## 4-monolayer-thick MoS₂ film with AbA BcB CaC BcB stacking order, sites lettered from the bottom, anions in capitals
optB86b-vdW results
remark: not checked against measurements
spacing between the facing atomic planes of layers 1 and 2 (from the bottom): 3.036 Å
spacing between the facing atomic planes of layers 2 and 3 (from the bottom): 3.035 Å
spacing between the facing atomic planes of layers 3 and 4 (from the bottom): 3.036 Å

## a 5-layer stack of WSe2 in AbA CaC BcB CbC BaB stacking, sites lettered from the bottom, anions in capitals
DFT (LDA) results
remark: not checked against measurements
spacing between the facing atomic planes of layers 1 and 2 (from the bottom): 3.080 Å
spacing between the facing atomic planes of layers 2 and 3 (from the bottom): 3.089 Å
spacing between the facing atomic planes of layers 3 and 4 (from the bottom): 3.073 Å
spacing between the facing atomic planes of layers 4 and 5 (from the bottom): 3.083 Å